First-principles data

NiIn4 in #139; DFT (PBEsol); E_f: -0.01 eV atom⁻¹
Co2Pt3Ni3 in #8; hybrid DFT (HSE06); E_f: -0.27 eV atom⁻¹